Simulation summary

At the DFT (r2SCAN) level, the (100) face of CaGePd2Si in #107 (6.3 Å film) shows a work function of 3.91 eV.
At the MGGAC level, the (001) face of B2IrLa2N2Rh in #115 (7.5 Å film) shows a work function of 1.69 eV.
According to hybrid DFT (HSE06), a (001) surface slab of NiPt (about 8 Å thick, with Co for the outermost Ni) (remark: doubtful: the cells may be in different spin or electronic states, so their differences needn't come from the stated change) has a work function of 5.03 eV.
At the DFT (PBEsol) level, the (001) face of Ag2Pt3 in #139 (10.1 Å film) shows a work function of 4.55 eV.
At the HSE12 level, the (010) surface of Pd3Te2 in Ibam (21.9 Å film) shows a work function of 4.88 eV.
According to DFT (PBEsol), a (100) film of Sr6MgAg (about 9 Å thick ({110} on the underlying tetragonal axes), with Zn for the outermost Mg) has a work function of 2.63 eV.
According to DFT (PBEsol), the (010) face of InPt5 in #65 (6.0 Å film) has a work function of 5.58 eV.
According to hybrid DFT (HSE06), the (110) face of Ag2Cu3Pt in #47 (6.6 Å film) has a work function of 4.68 eV.
At the optB88-vdW level, the (0001) face of CaIrO3 in #148 (4.8 Å film) shows a work function of 1.57 eV.
At the SOGGA level, the (110) face of Sc3Te4 in #12 (11.6 Å film) shows a work function of 4.17 eV.
According to vdW-DF-cx, the (100) face of GaNi2Y2 in #71 (4.1 Å film) has a work function of 2.81 eV.
According to DFT (PBEsol), the (100) face of GaTi3 in #59 (9.2 Å film) has a work function of 4.39 eV.